Formula  Space group  Case  Functional  Remark  Result
CaH₂PbO₂Br₂  No. 8  S replacing O (3-fold site), on 1 of 8 sublattice sites  PBE0  -  calculated widest gap near the Fermi level 4.523 eV; calculated gap between filled and empty levels 4.523 eV
Rb₂Cu₂ZrS₄  No. 2  Ra replacing Rb, on 1 of 6 sublattice sites  DFT (r2SCAN)  -  calculated widest gap near the Fermi level 0.259 eV; calculated gap between filled and empty levels 0.000 eV
ilmenite NiTiO3  R-3  W substituting for Ti, 1 in 8  hybrid DFT (HSE06)  not the ground state; doubtful  calculated widest gap near the Fermi level 2.701 eV; calculated gap between filled and empty levels 0.845 eV; net spin moment of the cell 14 μB; largest spin moment on one atom 1.713 μB
RbBeI₃  No. 12  Br replacing I (3-fold site), on 1 of 18 sublattice sites  hybrid DFT (HSE06)  -  calculated widest gap near the Fermi level 4.907 eV; calculated gap between filled and empty levels 4.907 eV